CdAs2 (I4122, no. 98), -1% biaxial strain in the (001) plane by LDA => volume 23.8 Å³ per atom
Ga3Al2Bi4Sb (P1) by HSE06 => formation energy -0.08 eV per atom